Calculated properties

- ytterbium iron carbide (Yb2FeC4) [Ibam]: r2SCAN meta-GGA log moment slope with log volume 0.63, hydrostatic bulk modulus 103 GPa
- MoInSbO6 [P42nm]: r2SCAN meta-GGA mean electron mass 7.90 m_e
- ZrZnPN [R-3m]: r2SCAN meta-GGA energy above hull 25 meV/atom, cohesive energy 4.93 eV/atom, density 5.53 g/cm³
- La-Cu-Zn compound La5Cu2Zn5 [C2/m]: r2SCAN meta-GGA interband ε2 (3 eV) 7.2, interband ε2 (5 eV) 6.8
- TlRuS2O8 [C2/m]: r2SCAN meta-GGA field gradient Vzz (S) -2.54 ×10²¹ V/m², field gradient's asymmetry (S) 0.08, quadrupole coupling size (S) 4.25 MHz, highest NQR line (S) 2.13 MHz
- Cs3ErAs2O8 [P-3m1]: r2SCAN meta-GGA hole mass (in the ab plane) 8.3 m_e, hole mass (along c) 3.9 m_e
- Dy2ZnS2O14Te2 [P-1]: r²SCAN shifted to the HSE06 gap (remark: 4f levels left out) onset of direct absorption at 1 per μm 5.96 eV, calculated onset above band gap 0.13 eV, onset of direct absorption at 10 per μm 5.98 eV, direct absorption at 589 nm 0.00 per μm, efficiency of an ideal solar cell 0.5 μm thick by direct absorption 0.0 %
- ordered SrIr2Sb0.5As1.5 [P-4m2], 193Ir Mössbauer spectrum: r2SCAN meta-GGA mean isomer shift against Ir metal -0.58 mm/s
- Mn-Co-Ru compound Mn6CoRu5 [Immm]: r²SCAN+SOC orbital moments (spins along a, Co) 0.042 μB, orbital moments (spins along b, Co) 0.044 μB
- potassium lithium protactinium sulfide (KLiPaS3) [Cmcm]: r2SCAN meta-GGA electron density of states mass 11 m_e, effective density of conduction states at 300 K 8.7e+20 per cm³, distance to the next conduction band of its spin 0.00 eV, hole density of states mass 26 m_e, effective density of valence states at 300 K 3.3e+21 per cm³, distance to the next valence band of its spin 0.00 eV
- Pt-Zn-Bi compound PtZnBi [F-43m]: r2SCAN meta-GGA elastic constant (C11) 135 GPa, elastic constant (C12) 90.6 GPa, elastic constant (C44) 23.5 GPa
- Ti2BaNa2Si4O14 [Ima2]: r2SCAN meta-GGA electrons per atom (filled shells, Ba 5p) 5.9, band centre from the valence band top (filled shells, Ba 5p) -10.36 eV, electrons per atom (filled shells, Ti 3d) 2.0, band centre from the valence band top (filled shells, Ti 3d) -2.68 eV, electrons per atom (filled shells, Si 3p) 0.9, band centre from the valence band top (filled shells, Si 3p) -4.55 eV
- Heusler-type Mn3Si: r2SCAN meta-GGA calculated whole band gap of the insulating spin 1.12 eV
- sodium cerium yttrium selenide (Na2CeYSe4) [P2/m]: r²SCAN+rVV10 shifted to the HSE06 gap onset of direct absorption at 1 per μm 2.91 eV, calculated onset above band gap 0.18 eV, onset of direct absorption at 10 per μm 4.98 eV, direct absorption at 589 nm 0.00 per μm, efficiency of an ideal solar cell 0.5 μm thick by direct absorption 4.3 %
- Sc3InO [Pm-3m]: r2SCAN meta-GGA absorption of a small sphere in water (400 to 700 nm) 17 μm²/μm³, absorption of a small sphere in water (700 to 1350 nm) 4.2 μm²/μm³
- La5Zn [P4/mmm]: r2SCAN meta-GGA colour CIELAB (L*) 84, colour CIELAB (a*) 1, colour CIELAB (b*) -2, colour CIELAB (C*) 2
- tetragonal MoPr2O6 [I41/acd]: r2SCAN meta-GGA distance to the next valence band 0.00 eV
- Co-Al compound CoAl12 [Im-3]: r2SCAN meta-GGA permittivity at 633 nm (ε1) -32, permittivity at 633 nm (ε2) 44
- indium tantalum selenide (InTa2Se4) [Imm2]: r²SCAN+rVV10 unscreened plasma energy of free electrons 2.17 eV, least unscreened plasma energy over polarisations 0.45 eV, lowest plasmon 19.37 eV, sunlight absorbed by an opaque piece 67 %, daylight through a 10 nm film 49 %, width of hyperbolic range 0.29 eV
- sodium lithium gallium phosphide (Na2LiGaP2) [Ibam]: r²SCAN+SOC valence spin splitting 0.00 meV, valence spin splitting coefficient α 0.00 eV Å, conduction spin splitting 0.00 meV, conduction spin splitting coefficient α 0.00 eV Å
- rhodium vanadium sulfide (RhV2S6) [C2/m]: r²SCAN+rVV10 permittivity at 633 nm (ε1) 8.0, permittivity at 633 nm (ε2) 12
- Pr-Pt-Al compound PrPtAl [Pnma]: r2SCAN meta-GGA states at the Fermi level 0.60 per eV per atom
- yttrium gallium tin oxide (Y3Ga5SnO14) [P321]: r2SCAN meta-GGA energy above hull 64 meV/atom, cohesive energy 5.66 eV/atom, density 5.63 g/cm³, formation energy with spin-orbit coupling -2.631 eV/atom
- CoAuSb6 [C2/m]: r²SCAN+rVV10 electrons per atom (filled shells, Sb 5p) 3.3, band centre from the Fermi level (filled shells, Sb 5p) -3.63 eV
- Ga3Na4Si3O12Br sodalite: r2SCAN meta-GGA energy above hull 0.0 meV/atom, cohesive energy 5.18 eV/atom, density 2.99 g/cm³
- Bi3AsO7 [C2221]: r²SCAN shifted to the HSE06 gap+SOC onset of direct absorption at 1 per μm 2.92 eV, calculated onset above band gap 0.27 eV, onset of direct absorption at 10 per μm 3.43 eV, direct absorption at 589 nm 0.00 per μm, efficiency of an ideal solar cell 0.5 μm thick by direct absorption 5.2 %
- calcium copper aluminum silicide (CaCuAlSi2) [I-4m2]: r2SCAN meta-GGA states at the Fermi level per eV per atom of its element (Ca 3d) 0.26, states at the Fermi level per eV per atom of its element (Cu 3d) 0.084, states at the Fermi level per eV per atom of its element (Al 3p) 0.12, states at the Fermi level per eV per atom of its element (Si 3p) 0.18
- potassium actinium tin selenide (KAcSnSe3) [P21/m]: r²SCAN+rVV10 nearest neighbours (Sn–Se) 2.65 Å, nearest neighbours (Ac–Se) 3.06 Å, nearest neighbours (K–Se) 3.32 Å
- La-Ru-Cu compound La2RuCu3 [Cm]: r2SCAN meta-GGA interband ε2 (0.5 eV) 77, interband ε2 (0.75 eV) 58, interband ε2 (1 eV) 41, interband ε2 (1.25 eV) 36, interband ε2 (1.5 eV) 32, interband ε2 (2 eV) 24
- Sr-Rh-Bi compound Sr5Rh2Bi [I4/mcm]: r2SCAN meta-GGA energy of formation -0.51 eV/atom
- C16H14Cl2CuN4S2 [P21/c]: r²SCAN+rVV10 gap slope with pressure -30.8 meV/GPa, calculated gap slope with log volume 0.46 eV, calculated least direct gap slope with log volume 0.92 eV, hydrostatic bulk modulus 15.1 GPa
- epsilon-ZnO2H2: r²SCAN shifted to the HSE06 gap onset of direct absorption at 1 per μm 4.94 eV, calculated onset above band gap 0.04 eV, onset of direct absorption at 10 per μm 5.83 eV, direct absorption at 589 nm 0.00 per μm, efficiency of an ideal solar cell 0.5 μm thick by direct absorption 0.0 %